DFT results

HISS predicts that oxygen interstitial (O_i) in amorphous InGaZnO4 (at a site where it rests at charge 0 as a peroxide ion, with O bonded to Ga at 1.86 Å, and O bonded to Zn at 2.01 Å, In at 2.15 Å) (remark: a learned potential made the glass; not checked against measurements, and a related check on crystals missed; a single hole may be bound too weakly; one site in one model) has an effective correlation energy U_eff of -0.96 eV.

HSE06 (relaxed in HSE06) predicts that interstitial O2 in an amorphous In–Ga–Zn oxide with atomic ratio In:Ga:Zn = 2:1:2 (at a site next to a void, relaxing in charge state 0 to triplet O2 with one O–In bond of 2.57 Å and the other O not bonded to any metal) (remark: a learned potential made the glass; not checked against measurements, and a related check on crystals missed; one site in one model) has an effective correlation energy U_eff of 0.46 eV.

r²SCAN gives a C vacancy near the interface of SiO2 on 4H-SiC(11-20) (0.8 Å into the 4H-SiC from interface 2, at a site bonded to 1 O + 3 Si) (remark: one site in one model; the defect moves or rebonds away from this site; includes a wider rearrangement of the stack; the same calculation in HSE06 missed its lab check) an effective correlation energy U for defect charge q = +1 of -0.13 eV, an effective correlation energy U for defect charge q = 0 of 1.60 eV and an effective correlation energy U for defect charge q = -1 of -0.07 eV.

DD-PBE0 gives N_O in amorphous In-Ga-Zn-O (In:Ga:Zn = 3:2:1) (threefold O site in the pristine host, with Ga at 1.82 Å, Zn at 1.88 Å and In at 2.14 Å) (remark: a learned potential made the glass; not checked against measurements, and a related check on crystals missed; a single hole may be bound too weakly; one site in one model) an effective correlation energy U_eff of -0.09 eV.